DFT results

We ran HSE06 hybrid DFT on Hf2ZrCo [Cmc21] (-1.6% uniaxial strain along [100]) and found that its theoretical electronic band gap is 0.0 eV.
When PdNb2S6 [C2/m] (+2.4% biaxial strain in the (010) plane, other dimensions held) is calculated with vdW-DF2, the theoretical electronic band gap is 0.0 eV.